Calculated properties

At the transition-state theory on HSE06-D3(BJ)//r²SCAN+rVV10 level, the reaction [C2H3O2]* + HfCp(NMe2)3 → NMe2* + [C2H3O2]Hf(C5H5)(NMe2)2 (HfCp(NMe2)3 = (cyclopentadienyl)tris(dimethylamido)hafnium) at a full inhibitor layer of acetic acid (bound by AcOH + NH2* → C2H3O2* + NH3; 4.3 per nm²) on amorphous Si3N4 with surface densities of 4.3 NH2 and 4.3 NH per nm² (10 Pa gas pressure, 1.16 nm² cell) (remark: not checked against measurements; a higher saddle may lie on the way; its edge-sharing tetrahedra may be unusually reactive; one patch of a glass that a learned potential made; the slab has a lower form; with estimated vibrations) shows a log10(net TOF / s⁻¹) at 150 °C, without competing reactions of -35.6, a log10(net TOF / s⁻¹) at 250 °C, without competing reactions of -29.6 and a log10(net TOF / s⁻¹) at 350 °C, without competing reactions of -25.5.

According to transition-state theory on r²SCAN+rVV10, the reaction Mo(cht)(CO)3 → Mo(cht)(CO)2* + CO (Mo(cht)(CO)3 = tricarbonyl(cycloheptatriene)molybdenum) at a full inhibitor layer of acetic acid (bound by AcOH + OH* → C2H3O2* + H2O; 5.4 per nm²), less one molecule per cell, on non-crystalline Al2O3 with 7.2 surface OH groups per square nanometer (10 Pa gas pressure, 1.11 nm² cell) (remark: not checked against measurements; a spectator ligand has slipped on or left its metal; one patch of a glass that a learned potential made; the reference layer relaxed to a lower form; the slab has a lower form; with estimated vibrations) has a log10(net TOF / s⁻¹) at 150 °C, without competing reactions of -23.6, a log10(net TOF / s⁻¹) at 250 °C, without competing reactions of -19.5 and a log10(net TOF / s⁻¹) at 350 °C, without competing reactions of -16.7.

According to transition-state theory on r²SCAN+rVV10, the reaction O-H* + Hf(MeCp)2Me2 → O-Hf(MeCp)2Me* + CH4 (Hf(MeCp)2Me2 = dimethylbis(methylcyclopentadienyl)hafnium) at a full inhibitor layer of aniline (bound by aniline + OH* → C6H6N* + H2O; 4.2 per nm²) on amorphous HfO2 with 6.7 OH per nm² (1.19 nm² cell, gas at 10 Pa) (remark: not checked against measurements; crowded by its periodic images; from a constrained structure, not a true saddle; one patch of a glass that a learned potential made; the final products' energy is unknown; with estimated vibrations) has a log10(net TOF / s⁻¹) at 150 °C, without competing reactions of -55.7, a log10(net TOF / s⁻¹) at 250 °C, without competing reactions of -45.7 and a log10(net TOF / s⁻¹) at 350 °C, without competing reactions of -38.8.

At the transition-state theory on HSE06-D3(BJ)//r²SCAN+rVV10 level, the reaction O-[C3H9Si]* + Hf(OtBu)4 → O-Hf(OtBu)3* + [C3H9Si]OtBu (Hf(OtBu)4 = tetrakis(tert-butoxo)hafnium) at a full inhibitor layer of (dimethylamino)trimethylsilane (bound by SiMe3(NMe2) + H* → SiC3H9* + C2H7N; 2.8 per nm²), less one molecule per cell, on non-crystalline SiO2 with 4.1 surface OH groups per square nanometer (10 Pa gas pressure, 1.45 nm² cell) (remark: not checked against measurements; one patch of a glass that a learned potential made; the slab has a lower form; with estimated vibrations) shows a log10(net TOF / s⁻¹) at 150 °C, without competing reactions of -34.1, a log10(net TOF / s⁻¹) at 250 °C, without competing reactions of -28.8 and a log10(net TOF / s⁻¹) at 350 °C, without competing reactions of -25.2.

At the transition-state theory on rev-vdW-DF2//r²SCAN+rVV10 level, the reaction AlMe2(OiPr) → AlC4H10O* + CH3* (AlMe2(OiPr) = isopropoxodimethylaluminium) at a full inhibitor layer of butanethiol (bound by BuSH → C4H9* + S* + ½ H2; 2.7 per nm²) on bare W(110) (1.48 nm² cell, gas at 10 Pa) (remark: not checked against measurements; from a constrained structure, not a true saddle; the inhibitors move aside, over an unknown barrier; the product can fall back, so it assumes a further step that takes 1 s; the top may be a constrained point on the way into the layer; with estimated vibrations) shows a log10(net TOF / s⁻¹) at 150 °C, without competing reactions of -3.6, a log10(net TOF / s⁻¹) at 250 °C, without competing reactions of -3.4 and a log10(net TOF / s⁻¹) at 350 °C, without competing reactions of -4.6.

At the transition-state theory on optB88-vdW//r²SCAN+rVV10 level, the reaction Mo(NtBu)2(NMe2)2 → Mo(NtBu)2(NMe2)* + NMe2* (Mo(NtBu)2(NMe2)2 = bis(tert-butylimido)bis(dimethylamido)molybdenum) at a full inhibitor layer of 3-hexyne (bound by hexyne → C6H9* + ½ H2; 2.8 per nm²) on clean (100)-oriented TiN surface (10 Pa gas pressure, 1.78 nm² cell) (remark: not checked against measurements; a product has no bond to the surface, and might desorb; an unconfirmed saddle; its electronic state is in doubt; other bonds change too; the inhibitors move aside, over an unknown barrier; the product can fall back, so it assumes a further step that takes 1 s; with estimated vibrations) shows a log10(net TOF / s⁻¹) at 150 °C, without competing reactions of -23.6, a log10(net TOF / s⁻¹) at 250 °C, without competing reactions of -21.0 and a log10(net TOF / s⁻¹) at 350 °C, without competing reactions of -20.6.

At the transition-state theory on rev-vdW-DF2//r²SCAN+rVV10 level, the reaction [C4H7O]* + Ru(EtCp)2 → EtCp* + [C4H7O]Ru(EtCp)* (Ru(EtCp)2 = bis(ethylcyclopentadienyl)ruthenium) at a full inhibitor layer of butanal (bound by butanal → C4H7O* + ½ H2; 5.9 per nm²), less one molecule per cell, on clean Mo(110) surface (10 Pa gas pressure, 1.54 nm² cell) (remark: not checked against measurements; from a constrained structure, not a true saddle; the final products' energy is unknown; with estimated vibrations) shows a log10(net TOF / s⁻¹) at 150 °C, without competing reactions of -68.2, a log10(net TOF / s⁻¹) at 250 °C, without competing reactions of -55.4 and a log10(net TOF / s⁻¹) at 350 °C, without competing reactions of -46.7.

According to transition-state theory on rev-vdW-DF2//r²SCAN+rVV10, the reaction Ru(EtCp)2 → C14H17Ru* + H* (by C-H scission; Ru(EtCp)2 = bis(ethylcyclopentadienyl)ruthenium) at a full inhibitor layer of 2,2,6,6-tetramethyl-3,5-heptanedione (enol) (bound by Hthd → C11H19O2* + ½ H2; 1.9 per nm²), less one molecule per cell, on clean Ru(0001) surface (10 Pa gas pressure, 1.57 nm² cell) (remark: not checked against measurements; assumes that the H is carried off; the inhibitors move aside, over an unknown barrier; with estimated vibrations) has a log10(net TOF / s⁻¹) at 150 °C, without competing reactions of 2.8, a log10(net TOF / s⁻¹) at 250 °C, without competing reactions of 2.4 and a log10(net TOF / s⁻¹) at 350 °C, without competing reactions of 1.8.

According to transition-state theory on optB88-vdW//r²SCAN+rVV10, the reaction SiMe3(NMe2) → SiMe3* + NMe2* (SiMe3(NMe2) = (dimethylamino)trimethylsilane) on clean Cu(111) surface (10 Pa gas pressure, 0.88 nm² cell) (remark: r2SCAN+rVV10 missed its lab check on sticking probabilities; the product can fall back, so it assumes a further step that takes 1 s; with estimated vibrations) has a log10(net TOF / s⁻¹) at 150 °C, without competing reactions of -13.3, a log10(net TOF / s⁻¹) at 250 °C, without competing reactions of -12.0, a log10(net TOF / s⁻¹) at 350 °C, without competing reactions of -12.2 and a log10(net TOF / s⁻¹) at 450 °C, without competing reactions of -12.3.